Simulation summary

When an N atom (bonded to 2 H and N, and to Si of the surface; donating 2 H bonds to N) of intact adsorbed N2H4 on pristine (0001) facet of β-phase Si$_{3}$N$_{4}$ (coverage 0.67 per nm²) is calculated with r²SCAN ΔSCF on r²SCAN+rVV10 geometries (remark: its lab check passed, but had no case like this; the surface is metastable, as it has a lower form), the E$_{B}$(N 1s) (adsorbate-free surface E$_{vac}$ = 0, calibrated to one experimental line) is 406.84 eV, the N 1s binding energy shift relative to the substrate peak is 4.20 eV, the initial-state contribution to the N 1s core-level shift relative to the substrate peak is 3.33 eV and the N 1s final-state shift vs. the substrate line is 0.87 eV.
When a surface N atom (bonded to 3 Ti, and to Al of the adsorbate; level with the adsorbate-free surface's top heavy atom) beside intact adsorbed AlMe2Cl on TiN(111) slab capped by a complete layer of NH in place of the next N plane (coverage 1.08 per nm²) is calculated with RPBE ΔSCF on r²SCAN+rVV10 geometries (remark: its lab check passed, but had no case like this; an idealized termination; a bond of the surface opens), the E$_{B}$(N 1s) (E$_{F}$ = 0, calibrated to one experimental line) is 395.87 eV and the N 1s binding energy shift relative to the substrate peak is -1.35 eV.